Simulation summary

HSEsol predicts that In4AlP4Sb (Imm2) (at 2 GPa) (remark: doubtful) has a 589 nm extinction coefficient of 0.243.

rMS-RPBEl gives CrMn3Ni2 (Amm2, No. 38) a V/N of 11 A^3/atom.

PBEsol predicts that FePt4Zn (P4/mmm, No. 123) has a net magnetization of 0.6 μB/atom.

r²SCAN predicts that Eu3HgSTe3 (R3m, No. 160) has a DOS near EF (about ±0.2 eV) of 1.661 states/eV per atom, a near-EF spin polarization of 96.83 % and a largest local magnetic moment (spin contribution) of 6.882 μB.

PET-OMat-S (machine-learned potential) predicts that Fe3Ir (P4/mmm, No. 123) (+1.2% (001) biaxial strain) has a V/N of 13 A^3/atom.

SevenNet-l3i5 (machine-learned potential) gives BaBe2ZnB2O6F2 (P-3, No. 147) (under 4 GPa) a V/N of 10 A^3/atom.

rev-vdW-DF2 gives Sn2As2Se5 (P-3m1, No. 164) (ordered, space group P-3m1, 0% unlike pairs) a DOS near EF (about ±0.4 eV) of 0.411 states/eV per atom and an E − E(P-3m1 order, 29% unlike pairs) of 36.88 meV atom⁻¹.

r²SCAN gives HfPdSi (Pnma, No. 62) a d_max from Pd to its first coordination shell of 3.115 Å.